First-principles data

Within PET-OMat-S (machine-learned potential), La4GeAsSe2 (space group P2/m) is found to have a formation energy of -1.7 eV/atom.
Within vdW-DF2, ScIrTiSi2 (space group C2/m) (remark: doubtful: it includes the strain energy of another functional's geometry) is found to have a formation energy of -0.7 eV/atom.
tetragonal Pt<sub>4</sub>Rh (space group I4/m) was studied in optPBE-vdW, where its formation energy equals 0.0 eV/atom.
Fe2Pd4SeS3 (space group Cm) was studied in r2SCAN+rVV10, where its formation energy equals -0.3 eV/atom.
tetragonal Ag<sub>2</sub>Ga<sub>2</sub>Y (space group I4/mmm) was studied in SCAN+rVV10, where its formation energy equals -0.5 eV/atom.
tetragonal AlBaCu<sub>2</sub>S<sub>4</sub> (space group I-42m) was studied in GGA-PBEsol, where its formation energy equals -1.0 eV/atom.
Within GGA-PBEsol, hexagonal HfN<sub>2</sub>SiV<sub>4</sub> (space group P-6m2) is found to have a formation energy of -0.8 eV/atom.
Within GGA-PBEsol, Cs2TlAlCl6 (space group Fm-3m) is found to have a formation energy of -1.7 eV/atom.